{"formula": "Mn4ZnGaC2", "sg": "P-6m2", "xc": "r²SCAN", "logarithmic volume derivative of the magnetic moment": 0.69, "bulk modulus (K) [GPa]": 150}